| Formula | Space group | Case | Theory | Mean discharge potential against sodium with a lower cut-off of 0.05 V [V] | Na storage capacity down to 0.05 V [mAh/g] | Volume change on Na uptake down to 0.05 V [%] |
|---|---|---|---|---|---|---|
| Na3Sc(BO3)2 | P-1 | metal: Na, role: anode | r²SCAN | 0.20 | 257 | 26 |